DFT results

formula & space group & theory & calculated band gap [eV] \\
\hline
ScTiAg4 & P4/mmm & SOGGA & 0.0 \\
Hf3Ta3Si4 & Amm2 & BLYP & 0.0 \\
Zn5Mg2Se2Te5 & R3m, #160 & DFT-PBEsol & 0.6 \\
C6Br6 & P21/c, #14 & HSE06+D3 & 3.6 \\